Calculated properties

anatase TiO2 in I41/amd
functional: RPA@r2SCAN
energy relative to the Pbcn phase: 9.51 meV/atom

anatase-type SnO2
functional: TPSS
remark: doubtful: it includes the strain energy of another functional's geometry
energy relative to the Pbcn phase: 50.89 meV/atom

CSe2 in Cmce
functional: LAK
remark: doubtful: it includes the strain energy of another functional's geometry
energy relative to the Pbcn phase: -10.62 meV/atom

anatase-type ZrO2
functional: RPA@r2SCAN
energy relative to the Pbcn phase: 32.99 meV/atom